Computed values

ScAlP2 in P3m1, no. 156 by MS2 => hole eff. mass (directional harmonic avg.) 1.911 m₀
Zn2GeSiN4 in P21, no. 4, +3% (001) biaxial strain by PBEsol (remark: doubtful) => hole eff. mass (directional harmonic avg.) 0.693 m₀
Sr2HfPbO6 in Amm2 by LDA => hole eff. mass (directional harmonic avg.) 1.024 m₀
Pb2OF5 in C2/m, no. 12 by LDA => hole eff. mass (directional harmonic avg.) 1.832 m₀
tin carbide in P63mc, no. 186, under +4.5% shear between [1-100] and [11-20] by PBEsol => hole eff. mass (directional harmonic avg.) 0.185 m₀, E(ε) − E(0) 8.886 meV per atom, shearing stress 3.972 GPa
M'-LuTaO4 in P2/c, +1.5% uniaxial strain along [010], other dimensions held by AM05 => hole eff. mass (directional harmonic avg.) 1.775 m₀
YAlN2 in P3m1, no. 156 by AM05 => hole eff. mass (directional harmonic avg.) 1.694 m₀
ZrF4 in P2/c by rev-vdW-DF2 (remark: doubtful: it relaxed to a cell whose proportions differ from the given one's by over 8%) => hole eff. mass (directional harmonic avg.) 2.939 m₀
Cs2CdF2Cl2 in P4/mmm, no. 123 by LDA => hole eff. mass (directional harmonic avg.) 0.986 m₀
Tl2FBr in P4/mmm, no. 123 by r2SCAN+rVV10 => hole eff. mass (directional harmonic avg.) 0.320 m₀
Mg3Cd2O5 in Immm, no. 71, +3% equibiaxial strain in (001), other strain components zero by PBEsol => hole eff. mass (directional harmonic avg.) 1.632 m₀, E(ε) − E(0) 19.41 meV per atom, ⟨σ∥⟩ (tension positive) 8.929 GPa
Au3Cu5O4 in C2, no. 5 by mBJ => hole eff. mass (directional harmonic avg.) 0.838 m₀
tin(II) sulfide, two-dimensional crystal, using the SnSe cell parameters by PBEsol => hole eff. mass (directional harmonic avg.) 0.232 m₀
beta-silicon nitride in P63/m, no. 176, P = 9 GPa by PBEsol => hole eff. mass (directional harmonic avg.) 0.985 m₀
α-BeCl2 in Ibam, +1.2% biaxial strain in the (001) plane by rVV10 => hole eff. mass (directional harmonic avg.) 2.898 m₀, E(ε) − E(0) 0.264 meV per atom, ⟨σ∥⟩ (tension positive) 0.312 GPa
TaNbO5 in Pm, -2% uniaxial strain along [001] by PBE => hole eff. mass (directional harmonic avg.) 1.850 m₀
Pb2HfSnO6 in P4/mmm, no. 123 by PBEsol (remark: doubtful) => hole eff. mass (directional harmonic avg.) 0.509 m₀
YAl3N4 in C2/m by PBE => hole eff. mass (directional harmonic avg.) 0.542 m₀
InAlN2 in P3m1, no. 156 by LDA => hole eff. mass (directional harmonic avg.) 0.402 m₀
CuInW2O8 in P2, +2% uniaxial strain along [001] by PBEsol (remark: doubtful) => hole eff. mass (directional harmonic avg.) 2.648 m₀, σ (uniaxial, tension positive) 3.383 GPa
PbSb2O6 in P-31m by PBE => hole eff. mass (directional harmonic avg.) 0.679 m₀
ScSi2NbO8 in I-4m2 by PBE => hole eff. mass (directional harmonic avg.) 2.568 m₀
Y2AlN3 in R3, no. 146 by LDA (remark: doubtful) => hole eff. mass (directional harmonic avg.) 0.884 m₀
InGaAl2N4 in P-6m2, at 6 GPa by PBEsol => hole eff. mass (directional harmonic avg.) 0.587 m₀